First-principles data

With PBEsol+DMFT, we obtain for Ge₅La₈Rh (I4̄, tetragonal) a largest persistent d-electron local moment in the paramagnet of 0.020 μB and an instantaneous d-shell moment (maximum over sites) of 1.180 μB. With DFT (PBEsol), we obtain for the (100) surface of Ag₃AsS₄ (silver tetrathioarsenate) (I4̄2m, tetragonal) (8.4 Å thick film) an E_vac − E_CBM of 5.16 eV. With PBEsol+DMFT, we obtain for Rh on the Ni site (Rh(Ni)) in NiAl₂O₄ (nickel(II) aluminate) (I4₁/amd, tetragonal) (1-in-4 replacement) a largest persistent d-electron local moment in the paramagnet of 2.588 μB and an instantaneous d-shell moment (maximum over sites) of 2.653 μB. With r2SCAN meta-GGA, we obtain for Mn₄Ni₅Pd (Pmmm, orthorhombic) (remark: doubtful: it relaxed to a cell whose proportions differ from the given one's by over 8%) a V/N of 12.5 Å3/atom. With DFT (PBEsol), we obtain for the neutral S vacancy (V(S)) in Hf₆NS (P3̄1c, trigonal) (32-atom cell, μi = μi(pure element)) a formation enthalpy of 3.37 eV. With rev-vdW-DF2, we obtain for HfPt2Se4TeS (P1) (remark: doubtful) an effective mass of electrons of 0.45 m_e. Calculations on InSb3S2Te4 (P1) with rVV10 yield a B0 of 24 GPa. With N12, we obtain for Rh on the Co site (Rh(Co)) in full-Heusler AlCo₂Mn (1-in-16 replacement) a DOS within ~0.4 eV of EF of 0.667 states/eV per atom, an electron spin polarization in an energy window around EF of 69.31 %, a M_tot per cell of 32.1 μB and a maximum local spin moment of 2.584 μB. With PET-OMat-S (machine-learned potential), we obtain for TiNb2Mo4Al (R-3m) a B0 of 182 GPa. Calculations on Cs₃FH₂(110) surface (I4/mmm, tetragonal) (6.1 Å thick film) with DFT (PBEsol) yield a valence band maximum below the vacuum level of 2.98 eV. Calculations on Cd5Se3Te2 (R3m) with DFT (PBEsol) yield a V/N of 30.5 Å3/atom. Calculations on MgZnSi2O6 (C2/c) with r2SCAN meta-GGA yield a ΔEf of -2.77 eV atom⁻¹. With DFT (PBEsol), we obtain for a (001) surface slab of HfO₄Sn (slab thickness of about 10 Å, indexed in the ordered cell, O atoms nearest the surface replaced with Se) a mean nearest-neighbour distance of 2.136 Å, a thickness between the outermost atoms of 11.05 Å and a dNN between a substituted site and the rest of the film of 2.610 Å. With r2SCAN+SOC, we obtain for the (101) surface of Hf2Ti4In2C (I4/mmm) (4.9 Å film) (remark: doubtful: it includes the strain energy of another functional's geometry) a surface energy of 1.69 J m-2. With r2SCAN+D3(BJ), we obtain for NbS₄V (C2/m, monoclinic) a V/N of 18.5 Å3/atom. Calculations on SrPb2Te3 (C2/m) with HSE06 hybrid DFT yield an a-axis length of 8.063 Å, a unit cell dimension b of 4.656 Å, a cell length c of 11.43 Å, a theoretical density of 6.848 g/cm³, a mean nearest-neighbour distance of 3.285 Å and a mean nearest-neighbour (NN) distance of tellurium for a coordination number of 6 of 3.295 Å. Calculations on a (001) surface slab of AlW (approx. thickness 11 Å, Si instead of the outermost Al) with DFT-LDA (remark: doubtful) yield a DOS within ~0.2 eV of EF of 0.556 states/eV per atom. Calculations on Sb substituting for Hg in AgHg2TlS4 (I-42m) (1 in 8) with r2SCAN meta-GGA yield a calculated electronic gap between occupied and empty levels of 0.000 eV. Calculations on the neutral Ni vacancy (V(Ni)) (site 2 of 3) in Al₂CoNi₃ (P4mm, tetragonal) (24-atom simulation cell) with DFT (PBEsol) (remark: doubtful) yield a DOS within ~0.4 eV of EF of 0.931 states/eV per atom and a M_tot per cell of 3.609 μB. Calculations on Au₉Ca₃Sn₂ (C2/m, monoclinic) with r2SCAN meta-GGA yield a closest atom–atom distance of 2.677 Å. With MS-B86bl, we obtain for the neutral Br vacancy (V(Br)) in a sheet of BrH₃O (35-atom simulation cell) a M_tot per cell of 1 μB and a maximum local spin moment of 0.042 μB. Calculations on a neutral K vacancy in KIrS2 (R-3m) (28-atom cell, from the pure elements) with HSE06 hybrid DFT (remark: doubtful: it includes the strain energy of another functional's geometry) yield a formation enthalpy of 2.24 eV. Calculations on C₅Hf₄V(001) surface (I4/mmm, tetragonal) (11.2 Å thick film) with HSE06 hybrid DFT (remark: doubtful: it includes the strain energy of another functional's geometry) yield a surface energy of 1.79 J m-2. Calculations on Fe₂O₄Y (C2/m, monoclinic) with HISS yield a calculated widest band gap in the vicinity of the Fermi level of 1.716 eV, a calculated electronic gap between occupied and empty levels of 1.258 eV and a maximum local spin moment of 3.853 μB.